Relaxed structures from a DFT study of interstitial H in amorphous Sn-Zn oxide (Sn:Zn = 1:1)

They can include metastable forms and reference structures, such as a clean host or a free molecule. Learned potentials proposed many of the starting structures, and made any amorphous part.

A periodic cell (HO93Sn31Zn31, charge +1), relaxed in r2SCAN:
156
Lattice="12.3863 0 0 0 12.3863 0 0 0 12.3863" pbc="T T T"
Zn 10.261 1.571 0.034
O 6.716 1.171 0.181
O 1.63 11.303 0.419
Zn 0.18 0.213 0.566
Zn 3.073 1.006 0.564
O 1.816 4.94 0.565
Sn 7.951 7.669 0.612
O 8.826 5.858 0.742
Zn 1.935 7.018 0.818
O 8.463 9.758 0.765
O 9.072 0.254 0.866
Zn 7.516 4.389 0.91
O 6.018 8.555 0.891
O 6.134 5.809 1.079
Sn 0.719 3.281 1.243
Zn 3.543 4.049 1.324
O 10.845 8.165 1.303
Sn 10.345 10.197 1.446
O 11.7 1.858 1.534
O 11.201 4.889 1.71
Sn 4.716 7.215 1.815
Sn 3.035 10.44 1.841
O 2.692 2.404 1.908
O 3.933 12.196 1.903
Sn 7.712 1.307 2.035
O 2.995 8.384 1.96
O 6.881 11.549 2.011
O 11.556 11.639 1.967
O 8.224 3.229 2.209
O 3.773 5.525 2.524
O 0.987 6.843 2.491
Zn 6.785 9.587 2.49
O 7.834 7.931 2.709
Sn 11.398 6.737 2.769
Zn 9.79 4.127 2.891
Zn 10.914 0.736 3.07
O 6.046 1.574 3.143
O 1.092 3.827 3.239
O 9.624 10.048 3.325
O 4.931 10.063 3.327
O 1.737 10.572 3.335
Sn 5.303 12.095 3.389
O 8.951 0.738 3.568
Zn 1.992 5.555 3.562
Zn 1.555 8.585 3.634
O 9.659 6.001 3.73
O 5.3 7.407 3.688
Zn 2.842 2.03 3.801
O 12.003 8.409 3.944
O 10.693 2.663 3.959
Zn 8.402 11.309 4.091
Zn 4.832 5.498 4.262
O 3.78 0.345 4.605
O 4.187 3.312 4.617
O 12.086 5.564 4.563
Sn 8.023 7.122 4.588
Zn 1.13 11.895 4.556
Sn 12.307 3.458 4.826
O 6.694 11.667 4.822
O 11.514 11.726 4.848
O 1.088 1.606 4.865
Zn 9.028 2.169 4.913
Zn 5.886 2.398 4.927
Sn 10.83 9.654 4.927
O 2.902 8.408 4.951
Sn 4.856 8.839 5.049
O 6.585 5.713 5.072
O 3.019 5.609 5.253
O 7.543 3.149 5.48
O 9.851 7.981 5.518
O 6.937 8.666 5.458
Sn 10.704 6.084 5.922
O 9.243 10.696 5.901
O 10.787 3.963 6.264
O 8.778 5.978 6.309
Sn 3.46 3.944 6.386
Zn 2.697 7.187 6.44
O 4.588 10.383 6.396
Zn 7.306 0.078 6.51
O 1.787 11.927 6.546
O 1.119 3.583 6.567
Sn 3.984 12.351 6.574
O 5.686 1.12 6.653
O 9.175 1.085 6.652
Sn 7.278 4.726 6.736
Sn 10.63 11.974 6.716
Zn 7.796 9.641 6.881
O 11.641 10.009 6.883
Sn 1.259 1.489 7.016
O 3.21 1.942 6.986
O 4.516 7.815 7.019
O 11.667 1.293 7.111
O 5.389 4.033 7.18
O 12.122 6.358 7.338
Sn 10.228 2.685 7.731
O 2.018 8.806 7.668
O 2.776 5.134 7.841
Zn 1.021 10.519 7.759
O 7.453 11.273 8.005
O 8.444 3.678 8.08
Zn 5.762 2.319 8.167
Sn 3.963 9.513 8.187
Sn 0.78 4.865 8.314
O 7.088 6.038 8.4
Zn 10.292 9.512 8.428
Zn 5.35 6.844 8.451
O 3.777 11.629 8.487
Zn 0.536 7.846 8.551
O 8.508 8.693 8.613
O 10.34 11.496 8.652
O 11.74 3.475 8.902
O 1.404 1.215 9.042
Zn 8.589 0.21 9.203
O 5.629 8.807 9.264
O 9.651 1.856 9.476
O 4.38 2.499 9.508
Zn 3.505 4.217 9.536
O 11.412 8.469 9.546
O 1.143 6.379 9.645
Zn 7.292 10.165 9.61
Zn 3.244 0.8 9.658
O 6.954 1.861 9.742
Sn 8.295 6.969 9.703
O 0.826 10.823 9.744
O 4.609 5.723 9.815
O 1.655 3.824 9.943
Sn 8.375 3.345 10.123
O 3.281 9.118 10.065
O 9.289 5.255 10.263
Zn 11.344 11.428 10.34
Sn 0.366 2.287 10.434
O 8.578 11.408 10.685
H 1.357 7.73 10.927
O 6.778 7.15 11.146
O 11.579 0.765 11.197
Sn 5.5 2.15 11.235
Zn 0.993 5.271 11.229
Sn 2.006 10.184 11.191
O 6.845 4.012 11.334
O 9.208 7.899 11.301
Sn 5.013 8.841 11.321
O 6.232 10.431 11.261
O 4.121 0.689 11.385
Sn 11.212 8.232 11.519
Sn 5.426 5.535 11.566
O 11.705 6.344 11.734
O 1.14 8.298 11.714
O 11.996 3.712 11.777
O 11.189 10.189 11.926
O 9.312 3.2 11.966
O 4.461 3.755 12.071
Sn 10.363 4.952 12.133
O 1.42 1.855 12.151
O 4.079 7.067 12.184
O 3.702 9.995 12.354
Sn 7.531 11.517 12.351

A periodic cell (HO93Sn31Zn31, charge +1), relaxed in HSE06:
156
Lattice="12.3863 0 0 0 12.3863 0 0 0 12.3863" pbc="T T T"
Zn 10.258 1.592 0.008
O 6.686 1.178 0.185
O 1.618 11.274 0.423
Zn 0.177 0.209 0.557
Zn 3.092 1.012 0.57
O 1.801 4.944 0.569
Sn 7.955 7.686 0.61
O 8.816 5.878 0.718
O 8.485 9.765 0.773
O 9.04 0.31 0.855
Zn 7.513 4.407 0.895
Zn 1.915 7.018 0.851
O 6.032 8.544 0.888
O 6.113 5.806 1.073
Sn 0.732 3.272 1.234
Zn 3.544 4.058 1.306
O 10.869 8.157 1.314
O 11.705 1.873 1.514
Sn 10.361 10.163 1.463
O 11.181 4.925 1.702
Sn 4.721 7.217 1.805
Sn 3.022 10.437 1.839
O 2.687 2.416 1.907
O 3.006 8.385 1.95
O 11.515 11.652 1.945
O 3.925 12.178 1.917
Sn 7.691 1.329 2.025
O 6.88 11.547 2.004
O 8.214 3.238 2.192
O 3.773 5.537 2.512
O 0.983 6.846 2.528
Zn 6.772 9.58 2.488
O 7.834 7.927 2.707
Sn 11.398 6.738 2.787
Zn 9.782 4.143 2.883
Zn 10.874 0.772 3.013
O 6.043 1.557 3.144
O 1.061 3.826 3.227
O 9.642 10.04 3.338
O 4.936 10.063 3.337
O 1.733 10.567 3.328
Sn 5.31 12.083 3.387
O 8.935 0.76 3.551
Zn 2.004 5.53 3.557
O 9.656 6.024 3.717
O 5.291 7.419 3.677
Zn 1.551 8.59 3.651
Zn 2.843 2.021 3.804
O 10.685 2.68 3.953
O 11.991 8.404 3.964
Zn 8.433 11.331 4.09
Zn 4.835 5.518 4.26
O 3.798 0.335 4.606
O 4.179 3.304 4.623
O 12.057 5.546 4.569
Sn 8.03 7.118 4.581
Zn 1.107 11.879 4.569
Sn 12.299 3.45 4.824
O 6.705 11.66 4.804
O 1.076 1.608 4.865
Zn 9.03 2.164 4.925
Zn 5.88 2.387 4.932
O 11.509 11.689 4.876
O 2.921 8.408 4.951
Sn 4.864 8.844 5.049
Sn 10.821 9.639 4.95
O 6.598 5.719 5.064
O 3.031 5.596 5.26
O 7.537 3.146 5.485
O 9.852 7.963 5.533
O 6.935 8.648 5.457
Sn 10.702 6.066 5.931
O 9.248 10.686 5.912
O 10.786 3.94 6.267
O 8.784 5.953 6.277
Sn 3.469 3.933 6.385
Zn 2.724 7.191 6.435
O 4.581 10.38 6.397
Zn 7.284 0.042 6.513
O 1.787 11.937 6.548
O 1.103 3.572 6.56
Sn 3.974 12.346 6.568
O 5.674 1.099 6.662
O 9.188 1.077 6.658
Sn 7.284 4.724 6.726
Sn 10.628 11.962 6.724
Zn 7.806 9.613 6.89
O 11.636 9.997 6.897
Sn 1.253 1.492 7.012
O 3.199 1.938 6.968
O 4.524 7.831 7.033
O 11.669 1.272 7.121
O 5.397 4.033 7.16
O 12.11 6.324 7.342
Sn 10.235 2.674 7.734
O 2.026 8.808 7.682
O 2.767 5.091 7.836
Zn 1.026 10.516 7.766
O 7.469 11.256 8.011
O 8.458 3.687 8.074
Zn 5.763 2.323 8.161
Sn 3.962 9.517 8.189
Sn 0.78 4.842 8.31
O 7.11 6.054 8.381
Zn 10.295 9.503 8.438
Zn 5.37 6.857 8.464
Zn 0.532 7.821 8.548
O 3.774 11.624 8.47
O 8.515 8.676 8.631
O 10.352 11.492 8.658
O 11.751 3.457 8.898
O 1.406 1.235 9.035
Zn 8.616 0.201 9.208
O 5.618 8.822 9.283
O 9.636 1.872 9.471
O 4.386 2.505 9.504
Zn 3.505 4.22 9.541
Zn 3.253 0.806 9.644
O 1.139 6.354 9.629
O 11.437 8.489 9.563
Zn 7.285 10.175 9.627
O 6.951 1.899 9.749
Sn 8.291 6.966 9.715
O 4.623 5.721 9.816
O 0.853 10.831 9.763
O 1.65 3.821 9.95
Sn 8.374 3.367 10.111
O 3.29 9.146 10.07
O 9.289 5.27 10.256
Zn 11.38 11.425 10.343
Sn 0.377 2.291 10.438
O 8.552 11.422 10.7
H 1.355 7.715 10.933
O 6.793 7.148 11.145
O 11.587 0.778 11.184
Sn 5.504 2.166 11.225
Zn 0.969 5.26 11.225
Sn 2.001 10.161 11.204
O 6.852 4.034 11.321
O 9.208 7.905 11.306
Sn 5.006 8.857 11.328
O 6.24 10.422 11.296
O 4.123 0.722 11.381
Sn 11.202 8.232 11.518
Sn 5.439 5.55 11.559
O 11.688 6.35 11.716
O 1.146 8.282 11.715
O 11.995 3.714 11.783
O 9.318 3.228 11.941
O 11.191 10.172 11.94
O 4.483 3.768 12.062
Sn 10.36 4.965 12.136
O 1.418 1.855 12.155
O 4.112 7.091 12.169
O 3.694 9.998 12.359
Sn 7.532 11.529 12.368

A periodic cell (HO93Sn31Zn31, charge -1), relaxed in r2SCAN:
156
Lattice="12.3863 0 0 0 12.3863 0 0 0 12.3863" pbc="T T T"
O 3.685 10.034 0.007
Zn 10.253 1.582 0.053
O 6.701 1.163 0.192
O 1.648 11.395 0.509
Zn 0.157 0.259 0.616
Zn 2.996 1.018 0.612
O 1.747 4.993 0.649
O 8.78 5.863 0.616
Sn 8.004 7.719 0.562
O 8.452 9.782 0.704
O 5.982 8.543 0.822
O 9.051 0.249 0.869
Zn 7.513 4.411 0.928
Zn 1.662 7.153 0.853
O 6.085 5.768 1.075
Zn 3.47 4.054 1.245
Sn 0.607 3.363 1.323
O 10.814 8.196 1.334
Sn 10.325 10.228 1.431
O 11.648 1.877 1.579
O 11.211 4.834 1.716
Sn 4.65 7.197 1.746
O 2.938 8.365 1.94
Sn 3.017 10.436 1.904
O 3.885 12.22 1.929
Sn 7.712 1.314 2.039
O 2.604 2.461 1.958
O 6.838 11.526 1.997
O 11.537 11.659 1.998
O 8.206 3.228 2.201
Zn 6.657 9.575 2.445
O 3.749 5.503 2.491
O 0.905 6.841 2.613
O 7.751 7.994 2.627
Zn 9.744 4.156 2.938
Sn 11.294 6.743 2.893
Zn 10.914 0.749 3.134
O 6.035 1.56 3.118
O 1.002 3.905 3.344
O 9.423 6.071 3.324
O 4.836 10.069 3.308
O 9.568 10.084 3.287
O 1.705 10.556 3.388
Sn 5.264 12.101 3.382
O 8.929 0.744 3.581
Zn 2.031 5.558 3.561
O 5.258 7.428 3.612
Zn 1.476 8.588 3.691
Zn 2.759 2.022 3.834
O 10.658 2.693 3.996
O 11.929 8.446 4.001
Zn 8.338 11.314 4.038
Zn 4.808 5.486 4.198
Sn 7.964 7.072 4.459
O 3.754 0.321 4.613
O 4.195 3.219 4.591
Zn 1.074 11.902 4.581
O 11.695 5.634 4.677
O 6.643 11.637 4.794
O 1.044 1.581 4.874
Zn 5.892 2.337 4.92
Sn 12.188 3.611 4.914
Sn 10.708 9.665 4.92
O 11.454 11.739 4.862
Zn 9.053 2.144 4.976
O 6.483 5.7 5.042
O 2.872 8.362 4.95
Sn 4.82 8.8 5.051
O 3.086 5.53 5.247
O 9.601 8.042 5.423
O 6.858 8.617 5.441
O 7.531 3.095 5.454
O 8.774 5.747 5.889
O 9.171 10.741 5.889
Sn 3.56 3.873 6.367
O 10.78 3.912 6.386
Sn 10.614 6.289 6.398
Zn 2.635 7.139 6.423
O 4.559 10.364 6.386
Zn 7.293 12.361 6.499
O 5.7 1.064 6.647
O 1.127 3.568 6.566
O 1.769 11.916 6.574
Sn 3.971 12.332 6.577
O 9.16 1.061 6.716
Sn 7.299 4.7 6.668
Zn 7.851 9.522 6.849
Sn 10.598 11.946 6.752
O 0.901 6.385 6.943
O 11.592 10.003 6.866
Sn 1.248 1.488 7
O 3.215 1.895 6.973
O 4.443 7.791 7.045
O 11.673 1.22 7.205
O 5.473 3.952 7.17
H 0.356 7.097 7.302
Sn 10.267 2.655 7.798
O 2.037 8.96 7.762
Zn 0.959 10.565 7.815
O 2.957 4.882 7.929
O 7.444 11.197 7.996
O 8.433 3.658 8.088
Zn 5.854 2.259 8.161
O 7.207 6.144 8.249
Sn 3.958 9.537 8.205
Sn 0.972 4.789 8.331
Zn 5.409 6.838 8.404
Zn 10.435 9.412 8.477
O 3.827 11.631 8.505
O 8.589 8.692 8.616
O 10.328 11.439 8.684
O 11.835 3.472 8.924
O 1.434 1.244 9.046
Zn 8.567 0.199 9.185
Zn 1.201 8.098 9.307
O 5.583 8.793 9.29
O 9.676 1.843 9.52
O 4.451 2.402 9.485
Zn 3.607 4.121 9.64
O 1.112 6.268 9.645
O 11.664 8.496 9.595
Zn 7.32 10.137 9.614
Zn 3.243 0.761 9.679
Sn 8.379 6.95 9.689
O 7 1.802 9.764
O 4.751 5.653 9.754
O 0.852 10.903 9.824
Sn 8.382 3.328 10.135
O 1.74 3.8 10.055
O 3.18 9.096 10.105
O 9.33 5.22 10.237
Zn 11.33 11.461 10.36
Sn 0.404 2.295 10.473
O 8.546 11.427 10.683
O 6.873 7.123 11.12
O 11.58 0.788 11.223
Sn 5.5 2.128 11.241
O 6.199 10.448 11.231
O 6.836 3.967 11.331
Zn 1.014 5.295 11.278
O 9.31 7.916 11.258
Sn 4.958 8.869 11.329
Sn 1.927 10.177 11.33
O 4.077 0.718 11.438
Sn 5.478 5.552 11.542
Sn 11.33 8.27 11.568
O 11.984 3.716 11.782
O 11.725 6.35 11.798
O 1.024 8.452 11.903
O 11.133 10.251 11.93
O 9.305 3.203 11.979
O 4.421 3.775 11.997
Sn 10.375 4.959 12.141
O 4.112 7.066 12.098
O 1.378 1.883 12.222
Sn 7.499 11.523 12.343

A periodic cell (HO93Sn31Zn31, charge -1), relaxed in HSE06:
156
Lattice="12.3863 0 0 0 12.3863 0 0 0 12.3863" pbc="T T T"
Zn 10.253 1.602 0.033
O 3.673 10.033 0.022
O 6.674 1.169 0.198
O 1.636 11.37 0.51
Zn 0.156 0.257 0.605
Zn 3.005 1.022 0.614
O 1.727 4.993 0.649
O 8.783 5.882 0.618
Sn 7.997 7.727 0.56
O 8.467 9.784 0.713
O 5.99 8.534 0.817
O 9.02 0.298 0.858
Zn 7.512 4.427 0.907
Zn 1.648 7.16 0.882
O 6.073 5.774 1.064
Zn 3.462 4.062 1.227
Sn 0.61 3.361 1.317
O 10.851 8.193 1.349
Sn 10.337 10.197 1.442
O 11.651 1.891 1.563
O 11.205 4.854 1.711
Sn 4.652 7.201 1.739
O 2.947 8.366 1.936
Sn 3.005 10.434 1.908
O 3.872 12.207 1.943
Sn 7.697 1.337 2.028
O 2.595 2.472 1.954
O 6.835 11.521 1.99
O 11.499 11.67 1.974
O 8.194 3.241 2.186
Zn 6.643 9.567 2.441
O 3.754 5.512 2.478
O 0.905 6.844 2.646
O 7.746 7.987 2.624
Zn 9.739 4.17 2.93
Sn 11.301 6.739 2.906
Zn 10.887 0.773 3.095
O 6.038 1.542 3.119
O 0.982 3.9 3.34
O 9.435 6.094 3.337
O 4.831 10.071 3.314
O 9.582 10.081 3.293
O 1.698 10.549 3.384
Sn 5.268 12.09 3.376
O 8.916 0.769 3.564
Zn 2.043 5.533 3.558
O 5.245 7.443 3.604
Zn 1.469 8.591 3.716
Zn 2.761 2.014 3.834
O 10.657 2.706 3.991
O 11.912 8.432 4.033
Zn 8.363 11.34 4.029
Zn 4.82 5.508 4.192
Sn 7.966 7.081 4.457
O 3.773 0.307 4.615
O 4.197 3.2 4.598
Zn 1.058 11.891 4.594
O 11.683 5.616 4.676
O 6.651 11.627 4.773
O 1.045 1.572 4.875
Zn 5.902 2.325 4.923
Sn 12.182 3.606 4.914
Sn 10.698 9.663 4.933
O 11.446 11.716 4.877
Zn 9.06 2.143 4.989
O 6.505 5.707 5.03
O 2.885 8.356 4.959
Sn 4.819 8.809 5.051
O 3.115 5.508 5.25
O 9.575 8.057 5.439
O 6.844 8.608 5.437
O 7.535 3.104 5.454
O 8.772 5.76 5.895
O 9.173 10.747 5.891
Sn 3.583 3.856 6.364
O 10.775 3.887 6.382
Sn 10.609 6.287 6.383
Zn 2.665 7.123 6.424
O 4.549 10.361 6.39
Zn 7.269 12.315 6.5
O 1.109 3.549 6.561
O 1.772 11.922 6.58
Sn 3.965 12.328 6.572
O 5.696 1.046 6.656
O 9.178 1.059 6.723
Sn 7.31 4.703 6.663
Zn 7.872 9.492 6.848
Sn 10.597 11.941 6.756
O 0.944 6.345 6.937
O 11.582 10.005 6.872
Sn 1.247 1.488 6.996
O 3.21 1.887 6.958
O 4.448 7.807 7.066
O 11.68 1.202 7.211
O 5.488 3.952 7.153
H 0.328 7.029 7.213
Sn 10.278 2.645 7.8
O 2.045 8.968 7.784
Zn 0.965 10.569 7.823
O 2.954 4.831 7.923
O 7.465 11.178 7.999
O 8.447 3.666 8.084
Zn 5.863 2.26 8.157
Sn 3.957 9.54 8.213
Sn 0.98 4.763 8.322
O 7.219 6.141 8.257
Zn 5.427 6.853 8.422
Zn 10.43 9.411 8.48
O 3.829 11.629 8.49
O 8.595 8.667 8.628
O 10.341 11.442 8.688
O 11.849 3.458 8.917
O 1.438 1.261 9.041
Zn 8.6 0.191 9.192
Zn 1.156 8.066 9.264
O 5.577 8.813 9.31
O 9.668 1.862 9.515
O 4.464 2.409 9.483
Zn 3.61 4.121 9.65
O 1.084 6.243 9.622
O 11.655 8.509 9.612
Zn 7.298 10.151 9.627
Zn 3.256 0.77 9.667
Sn 8.378 6.949 9.703
O 7.002 1.836 9.774
O 4.745 5.664 9.761
O 0.869 10.897 9.844
Sn 8.383 3.349 10.123
O 1.737 3.799 10.06
O 3.201 9.129 10.119
O 9.328 5.234 10.236
Zn 11.362 11.456 10.367
Sn 0.414 2.299 10.476
O 8.517 11.436 10.695
O 6.887 7.116 11.122
O 11.586 0.8 11.21
Sn 5.508 2.144 11.234
O 6.842 3.99 11.317
Zn 0.983 5.285 11.27
O 9.308 7.915 11.273
Sn 4.947 8.892 11.34
Sn 1.92 10.15 11.342
O 6.198 10.45 11.267
O 4.08 0.754 11.435
Sn 5.485 5.567 11.535
Sn 11.324 8.267 11.572
O 11.977 3.716 11.783
O 11.706 6.353 11.786
O 1.015 8.44 11.908
O 11.127 10.235 11.94
O 9.306 3.228 11.959
O 4.443 3.787 11.991
Sn 10.37 4.967 12.146
O 4.137 7.087 12.092
O 1.371 1.885 12.225
Sn 7.501 11.531 12.36

A periodic cell (HO93Sn31Zn31, charge -1), relaxed in r2SCAN:
156
Lattice="12.3863 0 0 0 12.3863 0 0 0 12.3863" pbc="T T T"
Zn 10.274 1.585 0
Sn 7.526 11.54 0
O 6.601 1.118 0.359
O 1.708 11.42 0.419
Zn 0.167 0.206 0.547
Zn 3.037 0.917 0.557
O 1.82 4.946 0.555
Sn 7.987 7.667 0.601
O 8.84 5.842 0.728
Zn 1.879 7.174 0.725
O 8.452 9.756 0.785
O 9.061 0.304 0.869
Zn 7.528 4.386 0.917
O 6.029 8.544 0.892
O 6.14 5.806 1.078
Sn 0.715 3.293 1.172
Zn 3.522 4.02 1.31
O 10.812 8.152 1.315
O 11.719 1.85 1.488
Sn 10.339 10.177 1.458
O 11.223 4.878 1.661
Sn 4.716 7.199 1.804
O 2.706 2.351 1.878
Sn 3.06 10.443 1.866
O 3.992 12.178 1.935
O 3.031 8.388 1.994
O 11.546 11.635 1.965
Sn 7.717 1.319 2.087
O 6.934 11.51 2.091
O 8.22 3.243 2.241
O 1.004 6.88 2.431
O 3.802 5.499 2.501
Zn 6.79 9.545 2.511
Sn 11.425 6.735 2.744
O 7.843 7.898 2.713
Zn 9.821 4.132 2.848
Zn 10.908 0.738 3.041
O 6.078 1.559 3.232
O 1.125 3.831 3.156
O 9.63 10.034 3.347
O 1.738 10.563 3.336
O 4.953 10.048 3.367
Sn 5.347 12.073 3.436
Zn 2.002 5.578 3.476
O 8.96 0.733 3.598
Zn 1.571 8.572 3.644
O 9.692 5.995 3.692
O 5.285 7.404 3.687
Zn 2.891 1.957 3.75
O 10.717 2.639 3.878
O 12.014 8.418 3.947
Zn 8.405 11.301 4.108
Zn 4.841 5.494 4.256
O 12.142 5.592 4.475
O 3.795 0.303 4.621
O 4.16 3.276 4.556
Sn 8.061 7.094 4.597
Zn 1.124 11.869 4.573
Sn 12.37 3.425 4.725
O 1.109 1.581 4.825
Zn 9.064 2.217 4.906
O 6.714 11.651 4.891
O 11.513 11.709 4.863
Zn 5.884 2.444 4.984
O 2.893 8.409 4.992
Sn 10.832 9.636 4.957
O 6.597 5.723 5.059
Sn 4.859 8.818 5.075
O 3.002 5.619 5.173
O 7.572 3.17 5.515
O 9.865 7.936 5.532
O 6.953 8.644 5.473
Sn 10.767 6.029 5.88
O 9.248 10.681 5.923
O 10.97 3.922 6.117
O 8.836 5.833 6.233
Sn 3.386 3.947 6.298
O 4.598 10.377 6.413
Zn 7.347 0.141 6.543
O 1.206 3.571 6.502
Zn 2.706 7.141 6.461
O 9.2 1.121 6.629
O 1.788 11.914 6.551
Sn 4.021 12.36 6.592
O 5.704 1.147 6.678
Sn 10.62 11.989 6.727
Sn 7.217 4.751 6.767
Zn 7.77 9.666 6.898
O 11.638 10.022 6.908
Sn 1.279 1.479 7.006
O 3.226 1.926 6.973
O 5.257 4.135 7.012
O 4.511 7.822 7.033
O 11.689 1.293 7.102
O 12.156 6.341 7.303
Sn 10.311 2.758 7.709
O 2.02 8.829 7.694
O 2.787 5.201 7.773
Zn 1.012 10.535 7.804
H 9.515 4.252 7.987
O 7.436 11.293 8.022
Zn 5.836 2.425 8.147
Sn 3.948 9.524 8.207
O 7.436 3.496 8.335
Sn 0.834 4.862 8.287
O 7.172 6.245 8.268
Zn 5.386 6.885 8.46
Zn 10.308 9.539 8.458
O 3.799 11.631 8.489
Zn 0.598 7.86 8.65
O 8.521 8.75 8.648
O 10.316 11.529 8.662
O 11.91 3.388 8.845
O 1.458 1.188 9.027
Zn 8.529 0.245 9.286
O 5.622 8.828 9.287
O 9.606 1.912 9.399
O 4.486 2.484 9.503
Zn 3.581 4.201 9.454
O 11.421 8.469 9.549
Zn 3.295 0.802 9.644
O 1.137 6.329 9.604
Zn 7.309 10.186 9.639
Sn 8.334 7 9.713
O 4.703 5.685 9.776
O 0.802 10.825 9.78
O 1.759 3.826 9.93
O 7.054 1.596 10.086
Sn 8.292 3.286 10.139
O 3.276 9.156 10.091
O 9.237 5.22 10.227
Sn 0.445 2.296 10.407
Zn 11.315 11.444 10.352
O 8.601 11.382 10.733
O 6.814 7.138 11.147
O 11.594 0.795 11.164
Zn 1.058 5.333 11.215
Sn 5.502 2.106 11.299
O 9.277 7.884 11.315
Sn 4.998 8.866 11.335
Sn 1.926 10.107 11.255
O 6.225 10.455 11.288
O 4.108 0.673 11.386
O 6.832 3.982 11.406
Sn 11.335 8.257 11.541
Sn 5.434 5.521 11.569
O 12.008 3.717 11.711
O 11.711 6.333 11.701
O 11.123 10.227 11.935
O 9.312 3.202 11.962
O 0.997 8.472 11.952
O 1.446 1.882 12.123
O 4.443 3.748 12.058
Sn 10.367 4.953 12.075
O 4.094 7.071 12.16
O 3.678 9.978 12.383

A periodic cell (HO93Sn31Zn31, charge -1), relaxed in HSE06:
156
Lattice="12.3863 0 0 0 12.3863 0 0 0 12.3863" pbc="T T T"
O 3.668 9.981 0.008
Sn 7.526 11.545 0.02
O 6.583 1.119 0.356
O 1.702 11.407 0.425
Zn 0.162 0.205 0.538
Zn 3.05 0.917 0.56
O 1.807 4.947 0.56
Sn 7.99 7.682 0.596
O 8.833 5.863 0.706
Zn 1.852 7.192 0.762
O 8.472 9.76 0.793
O 9.036 0.35 0.863
Zn 7.527 4.404 0.9
O 6.041 8.534 0.889
O 6.123 5.805 1.071
Sn 0.729 3.286 1.161
Zn 3.524 4.028 1.292
O 10.844 8.152 1.331
O 11.72 1.868 1.462
Sn 10.352 10.153 1.474
O 11.206 4.915 1.655
Sn 4.722 7.201 1.794
O 2.697 2.361 1.873
Sn 3.049 10.44 1.869
O 3.042 8.389 1.986
O 11.51 11.649 1.951
O 3.983 12.162 1.951
Sn 7.696 1.339 2.075
O 6.931 11.506 2.081
O 8.21 3.25 2.219
O 3.807 5.509 2.49
O 1 6.884 2.471
Zn 6.778 9.537 2.51
O 7.845 7.895 2.711
Zn 9.81 4.15 2.837
Sn 11.423 6.735 2.766
Zn 10.858 0.785 2.968
O 1.094 3.827 3.145
O 6.075 1.543 3.231
O 1.734 10.557 3.331
O 4.958 10.049 3.378
O 9.649 10.028 3.359
Sn 5.355 12.062 3.436
Zn 2.015 5.551 3.464
O 8.943 0.754 3.579
Zn 2.89 1.944 3.748
O 9.685 6.013 3.682
O 5.276 7.418 3.676
Zn 1.568 8.575 3.668
O 10.706 2.658 3.867
O 12.004 8.408 3.976
Zn 8.436 11.32 4.108
Zn 4.843 5.517 4.257
O 12.111 5.571 4.48
O 3.812 0.292 4.622
O 4.144 3.262 4.558
Sn 8.069 7.095 4.591
Zn 1.097 11.852 4.587
Sn 12.361 3.412 4.719
O 1.093 1.579 4.824
Zn 9.063 2.212 4.918
O 6.727 11.645 4.873
O 11.509 11.663 4.901
Zn 5.876 2.436 4.988
O 2.913 8.403 4.996
Sn 10.822 9.618 4.981
O 6.609 5.737 5.055
Sn 4.868 8.824 5.076
O 3.011 5.603 5.175
O 7.564 3.172 5.515
O 9.862 7.914 5.54
O 6.951 8.631 5.472
Sn 10.761 6.001 5.889
O 9.25 10.668 5.936
O 10.977 3.891 6.118
O 8.841 5.809 6.213
Sn 3.385 3.931 6.29
O 4.591 10.374 6.414
Zn 7.332 0.108 6.546
O 1.205 3.555 6.493
Zn 2.74 7.134 6.46
O 9.216 1.108 6.63
O 1.788 11.919 6.554
Sn 4.016 12.354 6.585
O 5.698 1.13 6.683
Sn 10.616 11.97 6.741
Sn 7.217 4.754 6.756
Zn 7.776 9.642 6.91
O 11.629 10.001 6.927
Sn 1.278 1.475 7.002
O 3.218 1.916 6.957
O 5.259 4.13 6.978
O 4.521 7.838 7.049
O 11.696 1.263 7.117
O 12.142 6.301 7.303
Sn 10.329 2.732 7.713
O 2.03 8.832 7.712
O 2.781 5.165 7.764
Zn 1.013 10.529 7.81
H 9.51 4.211 7.969
O 7.444 11.281 8.032
Zn 5.837 2.439 8.133
Sn 3.946 9.529 8.21
O 7.425 3.528 8.335
Sn 0.836 4.839 8.278
O 7.191 6.259 8.257
Zn 5.41 6.901 8.477
Zn 10.307 9.528 8.472
O 3.799 11.63 8.472
Zn 0.595 7.838 8.651
O 8.523 8.736 8.67
O 10.321 11.522 8.671
O 11.922 3.372 8.841
O 1.465 1.208 9.022
Zn 8.531 0.251 9.301
O 5.607 8.84 9.309
O 9.593 1.925 9.398
O 4.498 2.495 9.499
Zn 3.582 4.208 9.457
Zn 3.311 0.812 9.629
O 1.134 6.302 9.585
O 11.445 8.49 9.568
Sn 8.333 6.995 9.724
Zn 7.306 10.192 9.658
O 4.71 5.691 9.781
O 0.824 10.834 9.798
O 1.756 3.823 9.932
O 7.059 1.63 10.09
Sn 8.294 3.312 10.123
O 3.283 9.195 10.1
O 9.245 5.234 10.215
Sn 0.457 2.299 10.409
Zn 11.344 11.443 10.354
O 8.576 11.398 10.752
O 6.835 7.132 11.148
O 11.602 0.807 11.152
Zn 1.034 5.319 11.208
Sn 5.512 2.121 11.289
O 9.282 7.889 11.32
Sn 4.987 8.885 11.344
Sn 1.921 10.099 11.268
O 6.231 10.447 11.321
O 4.112 0.708 11.382
O 6.84 4.003 11.389
Sn 11.331 8.261 11.545
Sn 5.449 5.535 11.562
O 12.011 3.723 11.714
O 11.699 6.341 11.685
O 9.321 3.232 11.936
O 11.123 10.217 11.95
O 0.994 8.469 11.951
O 1.444 1.883 12.122
O 4.472 3.759 12.054
Sn 10.367 4.968 12.077
O 4.128 7.094 12.147
Zn 10.265 1.602 12.354
